SnC₂N₂Te₂ (P1̄); r2SCAN+rVV10; V/N 24.0 Å³ per atom
Ge6SiC (P3m1); mBEEF; V/N 19.6 Å³ per atom